Computed values

SiGe2N4 [P21/m, #11], shear strain of +1.5% between the [001] and [010] directions; PET-MAD-S 1.6 (machine-learned potential); strain energy E_s: 0.676 meV atom⁻¹; σ_shear: 1.246 GPa
wurtzite AlSb, -1.5% uniaxial deformation along [0001]; r2SCAN; strain energy E_s: 2.337 meV atom⁻¹; tension-positive uniaxial stress: -1.674 GPa
PtSnS [P213], +1.12% shear strain between [110] and [001]; CHGNet 0.3.0 (machine-learned potential); strain energy E_s: 0.047 meV atom⁻¹; σ_shear: 0.091 GPa
Cd3Ta [Pm-3m, #221], biaxially strained by +1% in the (001) plane; PET-OMat-S (machine-learned potential); strain energy E_s: 1.502 meV atom⁻¹; average of the two in-plane principal stresses (tension taken as positive): 1.143 GPa
wurtzite GaP, -2.4% strain along the [0001] axis, no transverse cell relaxation; MACE-MPA-0 (machine-learned potential); strain energy E_s: 7.273 meV atom⁻¹; tension-positive uniaxial stress: -4.679 GPa
Be2PbGe2 [P4/nmm, #129], +1.5% uniaxial deformation along [100]; LDA; strain energy E_s: 1.136 meV atom⁻¹; tension-positive uniaxial stress: 1.105 GPa
NbMoSn2S8 [Pmm2], +2.25% biaxial strain in the (010) plane; optB88-vdW (remark: doubtful: it includes the strain energy of another functional's geometry); strain energy E_s: -5.267 meV atom⁻¹
GeSi5N8 [I-4], +2% biaxial strain in the (001) plane; GFN1-xTB (tight binding); strain energy E_s: 7.813 meV atom⁻¹; average of the two in-plane principal stresses (tension taken as positive): 5.849 GPa
Ge2SnSe2Te [Imm2], +1.5% shear strain between [001] and [100]; PBEsol; strain energy E_s: 0.776 meV atom⁻¹; σ_shear: 0.738 GPa
NbTaLi2O6 [R3, #146], biaxially strained by +4.5% in the (0001) plane; PET-OMAD-S (machine-learned potential); strain energy E_s: 41.42 meV atom⁻¹; average of the two in-plane principal stresses (tension taken as positive): 12.53 GPa
α-Co [P63/mmc, #194], biaxially strained by +2.4% in the (0001) plane, cell otherwise fixed; PET-OMat-S (machine-learned potential); strain energy E_s: 15.61 meV atom⁻¹; average of the two in-plane principal stresses (tension taken as positive): 9.303 GPa
TiBi2MgO6 [R3, #146], biaxially strained by +1.6% in the (0001) plane; PET-OMat-S (machine-learned potential); strain energy E_s: 5.627 meV atom⁻¹; average of the two in-plane principal stresses (tension taken as positive): 4.244 GPa